Compound & Case & Method & Remark & Result \\
\hline
amorphous InGaZnO4 (cooled at 270 K/ps) & O atom (bonded to 2 In and 1 Zn; 3.68 Å from the defect) at interstitial H (charge +1; as a hydroxyl; nearest metals Ga at 2.4 Å, In at 2.6 Å, In at 2.8 Å, Zn at 2.9 Å and Ga at 3.1 Å) & HSE06 on r2SCAN geometries & such values missed their lab check; a learned potential made the glass & electric quadrupole coupling constant C_Q of the O-17 nucleus 5.65 MHz \\
gaseous MgBr(NH2) & name: amidobromomagnesium & binary-encounter-Bethe (BEB) theory on Hartree-Fock orbitals with an ωB97M-V threshold & not checked against measurements & maximum total electron ionization cross section σ$_{max}$ 9.57 Å²; energy of the electron-impact ionisation cross-section maximum 62 eV \\
isolated slab with 6 metal-atom layers built from bulk P42/nmc ZrO$_{2}$ in the (001) orientation & indexed in a 3.6 × 3.6 × 5.2 Å basis, double-sided H$_{2}$O adsorption, 2 per side per 26 Å² cell & LDA on r2SCAN+rVV10 geometries & not checked against measurements; the film left that phase as it relaxed, and what it became depends on the search & surface excess energy per unit area relative to the parent crystal and gaseous H$_{2}$O at 0 K, averaged over both sides -0.635 J m⁻²; energy measured from the monoclinic (P21/c) bulk and a reservoir of free H$_{2}$O at 0 K -115.9 meV per cation \\
the gas-phase addition RuO4 + SiH4 → RuO2(SiH3O)(OH) & - & CCSD(T)//ωB97X-D3(BJ) & not checked against measurements & reaction enthalpy ΔH$_{r}$ (298 K) -275.3 kJ mol⁻¹ \\
amorphous SiO$_{2}$ film surface with an areal OH density of 4.1/nm² & reaction O-[C8H11O2Si]* + Ru(EtCp)2 → O-Ru(EtCp)* + [C8H11O2Si]EtCp (Ru(EtCp)2 = bis(ethylcyclopentadienyl)ruthenium) at a full inhibitor layer of trimethoxy(phenyl)silane (bound by SiPh(OMe)3 + H* → SiC8H11O2* + CH4O; 2.1 per nm²), slab cell with a surface area of 1.45 nm² & HSE06-D3(BJ)//r2SCAN+rVV10 & not checked against measurements; a higher saddle may lie on the way; from a constrained structure, not a true saddle; one patch of a glass that a learned potential made; the slab has a lower form & ΔE‡ relative to the separated reactants 3.42 eV; activation barrier relative to the adsorbed state 4.19 eV \\
otherwise hydrogen-terminated Si(110) surface & cell's unreacted Si-H bonds (7, held in place) around the step SiHCl3(g) → SiHCl2* + Cl* (at two bonded surface atoms (bare Si and bare Si)), A$_{cell}$ = 1.3 nm² & PBEsol Born charges & not checked against measurements; rough, from few k-points & summed IR stretch intensity (before the step, E ⊥ surface) 54 km/mol \\
bond scission of adsorbed NBN that gives BN* and N* on iridium (211) & - & RPBE//rev-vdW-DF2 & the barrier may be too low, as DFT didn't follow the whole path & intrinsic activation energy of the surface step, from the adsorbed reactant 0.52 eV \\
amorphous In-Ga-Zn-O (In:Ga:Zn = 2:1:1) & O atom (bonded to 2 In, 1 Ga and 1 Zn; 3.28 Å from the defect) at interstitial H (charge -1; as a hydroxyl; nearest metals Zn at 2.5 Å, Zn at 2.6 Å, In at 2.6 Å, In at 2.8 Å and Ga at 2.8 Å) & DFT (r2SCAN) & not checked against measurements; a learned potential made the glass; metals trap two of the electrons, and in HSE06 such forms are almost never as stable as charge +1; includes a lasting rearrangement of the glass; without the cell's charged background, about 0.2 eV higher per unit of positive charge; with the core hole its sign may differ & initial-state O 1s binding energy relative to the average for oxygen in the defect-free film 0.41 eV; initial-state O 1s core-level binding energy shift relative to the same atom in the defect-free structure 0.36 eV \\